Calculated properties

a-GaZnO (Ga:Zn = 5:1), Ga atom (bonded to 5 O at 1.87 to 2.16 Å), quenched, defect-free, sample ID 1; r2SCAN with semicore states (remark: such values missed their lab check; a learned potential made the glass); C_Q (e²qQ/h) of ⁷¹Ga: 17.1 MHz
dissociation of [TaO(OH)4(H2O)]⁻ into [TaO(OH)5]²⁻ and H⁺ in water; ωB97M-V/C-PCM//B3LYP-D4 with no outer waters and a literature proton hydration energy (remark: the same calculation in ωB97M-V/SMD missed its lab check); ionisation constant pKa at 25 °C: 16.3